First-principles data

4H-carborundum, C-on-Si antisite complexed with a Ga-for-Si substitution, 4H polytype, Si(h) and Si(k) sites, q = 0, S = 1/2, symmetry ~Cs; DD-PBE0 on HSE06 geometries; total spin population on the C atoms: 0.90 electrons; total spin population on the Ga atoms: 0.05 electrons; total spin population on the Si atoms: 0.05 electrons